YNiSi2 (space group Cmcm), (110) surface, no spin
functional: r2SCAN meta-GGA
specific surface energy: 1.55 J m⁻²

Cd4ZnS5 (space group R3m), (11-23) surface
functional: r2SCAN meta-GGA
specific surface energy: 0.55 J m⁻²

tetragonal Ta$_3$Ru$_5$B$_2$ (space group P4/mbm), (311) surface plane
functional: r²SCAN+rVV10
specific surface energy: 3.50 J m⁻²

β′-MoO$_3$, (10$\bar{1}$) surface plane
functional: r²SCAN+U
remark: perhaps lowered by a distortion
specific surface energy: 0.50 J m⁻²

monoclinic Ba$_4$SrSn$_{11}$O$_{16}$ (space group Pm), (20$\bar{1}$) surface plane
functional: r2SCAN meta-GGA
specific surface energy: 0.44 J m⁻²

cubic ScNi (space group Pm$\bar{3}$m), (110) surface plane, spin polarization neglected
functional: DFT (PBEsol)
specific surface energy: 1.48 J m⁻²

orthorhombic Ba$_2$ZnSb$_2$ (space group Ibam), (110) surface plane
functional: r²SCAN+rVV10
specific surface energy: 0.56 J m⁻²

tetragonal Fe$_6$CoAl (space group P4/mmm), (100) surface plane
functional: r2SCAN meta-GGA
specific surface energy: 2.42 J m⁻²

triclinic La$_8$CrV$_7$O$_{32}$ (space group P1), ($\bar{1}$11) surface plane
functional: r2SCAN meta-GGA
specific surface energy: 0.55 J m⁻²

tetragonal YTiGe (space group I4/mmm), (001) surface plane
functional: r²SCAN+rVV10
specific surface energy: 0.97 J m⁻²

Fe6Ga2B (space group P-62m), (21-30) surface
functional: r2SCAN meta-GGA
specific surface energy: 2.03 J m⁻²

CaPb7Ti12O32 (space group Cm), (11-2) surface
functional: r²SCAN+rVV10
specific surface energy: 0.67 J m⁻²

MnAl12 (space group Im-3), (321) surface
functional: r2SCAN meta-GGA
specific surface energy: 1.26 J m⁻²

tetragonal CuCd$_2$GaTe$_4$ (space group I$\bar{4}$2m), (102) surface plane
functional: r²SCAN+rVV10
specific surface energy: 0.43 J m⁻²

As4Te5Se (space group Cm), (20-1) surface
functional: r²SCAN+rVV10
specific surface energy: 0.29 J m⁻²

Ta3Fe8Ga (space group P3m1), (01-11) surface
functional: r2SCAN meta-GGA
specific surface energy: 2.62 J m⁻²

NaPt3B (space group P6/mmm), (0001) surface
functional: r2SCAN meta-GGA
specific surface energy: 1.35 J m⁻²

hexagonal CaGa$_2$ (space group P6$_3$/mmc), (0001) surface plane
functional: r2SCAN meta-GGA
specific surface energy: 0.93 J m⁻²

trigonal Zr$_2$CoCuSn$_2$ (space group P3m1), (0001) surface plane
functional: r2SCAN meta-GGA
specific surface energy: 1.66 J m⁻²

rhombohedral Sc$_2$O$_3$ (space group R$\bar{3}$c), (0001) surface plane
functional: r2SCAN meta-GGA
specific surface energy: 1.72 J m⁻²

cubic Li$_3$Bi (space group Fm$\bar{3}$m), (111) surface plane
functional: r²SCAN+rVV10
remark: may be polar
specific surface energy: 0.75 J m⁻²

Y4CuTe3 (space group Cmcm), (010) surface
functional: r2SCAN meta-GGA
specific surface energy: 0.22 J m⁻²

tetragonal BaZn$_3$Sn (space group I4mm), (001) surface plane
functional: r2SCAN meta-GGA
specific surface energy: 0.81 J m⁻²

hexagonal ScZrSn (space group P6$_3$/mmc), (10$\bar{1}$0) surface plane
functional: r2SCAN meta-GGA
specific surface energy: 1.39 J m⁻²

rhombohedral BiAlO$_3$, (01$\bar{1}$2) surface plane
functional: r²SCAN+rVV10
specific surface energy: 1.11 J m⁻²

cubic CuAu$_7$ (space group Fm$\bar{3}$m), (211) surface plane
functional: r2SCAN meta-GGA
specific surface energy: 1.03 J m⁻²

Ca7AlRu16O48 (space group Cm), (11-1) surface
functional: r2SCAN meta-GGA
specific surface energy: 0.90 J m⁻²

TaRuPd2 (space group I4/mmm), (001) surface
functional: r2SCAN meta-GGA
specific surface energy: 2.15 J m⁻²

tetragonal Be$_8$Cd$_7$PbGe$_{16}$P$_{32}$ (space group I$\bar{4}$), (211) surface plane
functional: r2SCAN meta-GGA
specific surface energy: 0.71 J m⁻²

monoclinic Sb$_3$Te$_2$S$_2$ (space group C2/m), (20$\bar{1}$) surface plane
functional: r²SCAN+rVV10
remark: perhaps lowered by a distortion
specific surface energy: 0.20 J m⁻²

orthorhombic Pb$_7$In$_{16}$ZrO$_{40}$ (space group Fmm2), (100) surface plane
functional: r2SCAN meta-GGA
specific surface energy: 0.84 J m⁻²

orthorhombic Zn$_2$TiON$_2$ (space group Cmc2$_1$), (100) surface plane
functional: r²SCAN+rVV10
specific surface energy: 1.44 J m⁻²